Compound & Symmetry & Theory & Bulk resistivity times mean free path along the axis where the product is largest [×10⁻¹⁶ Ω m²] \\
\hline
ScCoRh$_2$Ga$_4$ & #166 & r2SCAN & 65.0 \\
Pt$_6$ZnSn & #123 & r2SCAN & 11.4 \\